According to r2SCAN, SrScIn4O8 (R3m) has a g(EF) of 0.13 per eV per atom.
At the r2SCAN level, NiRh4 (Immm) shows a g(EF) of 1.33 per eV per atom.